the gas-phase dissociative ionization e⁻ + NbCl5(CO) → NbCl4(CO)⁺ + Cl + 2 e⁻ by ωB97M-V//ωB97X-D3(BJ) (remark: not checked against measurements) → thermodynamic threshold (T = 0 K) 10.62 eV
the gas-phase dissociative electron attachment e⁻ + Ni(CO)2(PF3) → Ni(CO)2 + PF3⁻ by r2SCAN-D4//ωB97X-D3(BJ) (remark: not checked against measurements) → thermodynamic threshold (T = 0 K) 1.66 eV
the gas-phase dissociative ionization e⁻ + AcOH → HOCO⁺ + CH3 + 2 e⁻, parent molecule: acetic acid by CCSD(T)//ωB97X-D3(BJ) → thermodynamic threshold (T = 0 K) 12.04 eV
gas-phase dissociative ionization e⁻ + HfCl3(OMe) → HfCl3⁺ + OCH3 + 2 e⁻ by CCSD(T)//ωB97X-D3(BJ) (remark: not checked against measurements) → thermodynamic threshold (T = 0 K) 13.25 eV
the gas-phase dissociative electron attachment e⁻ + BH2(NCO) → BH2 + NCO⁻ by r2SCAN-D4//ωB97X-D3(BJ) (remark: not checked against measurements) → thermodynamic threshold (T = 0 K) 2.38 eV
gas-phase electron–YO(OH) collision process yielding the Y(OH)⁺ fragment ion, a neutral O atom and 2 free electrons by ωB97M-V//ωB97X-D3(BJ) (remark: not checked against measurements) → thermodynamic threshold (T = 0 K) 12.19 eV
gas-phase dissociative electron attachment e⁻ + SnMe(vinyl) → Sn(vinyl) + CH3⁻ by CCSD(T)//ωB97X-D3(BJ) (remark: not checked against measurements) → thermodynamic threshold (T = 0 K) 2.33 eV
gas-phase dissociative ionization e⁻ + 1,3-C4F6 → CF2CFCFCF⁺ (rearranged) + F + 2 e⁻, parent molecule: hexafluoro-1,3-butadiene by PBE0-D3(BJ)//ωB97X-D3(BJ) → thermodynamic threshold (T = 0 K) 12.40 eV
gas-phase dissociative ionization e⁻ + RuCpCl → RuCl⁺ + Cp + 2 e⁻ by PBE0-D3(BJ)//ωB97X-D3(BJ) (remark: not checked against measurements) → thermodynamic threshold (T = 0 K) 12.42 eV
the gas-phase dissociative electron attachment e⁻ + S(NH2)2 → H2NS + NH2⁻ by PBE0-D3(BJ)//ωB97X-D3(BJ) (remark: not checked against measurements) → thermodynamic threshold (T = 0 K) 1.94 eV
gas-phase dissociative electron attachment e⁻ + SiMe(vinyl) → Si(vinyl) + CH3⁻ by r2SCAN-D4//ωB97X-D3(BJ) (remark: not checked against measurements) → thermodynamic threshold (T = 0 K) 2.97 eV
gas-phase dissociative ionization e⁻ + SiHEt3 → SiHEt2⁺ + C2H5 + 2 e⁻ by PBE0-D3(BJ)//ωB97X-D3(BJ) (remark: not checked against measurements) → thermodynamic threshold (T = 0 K) 10.05 eV